{"compound": "GaLiAs4", "space_group": "P4_1", "method": "r2SCANh, of the electrons alone, at long wavelengths", "refr. index": 3.019, "birefringence": 0.111}